{"formula": "a-Ta2O5", "case": "one H2O molecule, TS geometry at one supercell's bottleneck, centred 1.58 Å from the nearest atom of the empty host, with a closest H–O contact of 1.45 Å", "xc": "r²SCAN+rVV10", "remark": "a learned potential made the glass; bonds of the glass change; for the intact gas, which may also react with the glass; the gas reacts beyond the saddle; one of the path's saddles is unconfirmed, so the barrier may be too low; a lower path may be missing", "maximum guest harmonic frequency in the frozen-host approximation [cm⁻¹]": 3630, "2nd highest harmonic normal-mode frequency of the gas species with the glass network fixed [cm⁻¹]": 2970, "3rd highest harmonic frequency from the guest-only partial Hessian [cm⁻¹]": 1460, "harmonic vibrational frequency of the guest's 4th highest mode with the glass atoms frozen [cm⁻¹]": 1190, "harmonic vibrational frequency of the guest's 5th highest mode with the glass atoms frozen [cm⁻¹]": 760, "harmonic vibrational frequency of the guest's 6th highest mode with the glass atoms frozen [cm⁻¹]": 590}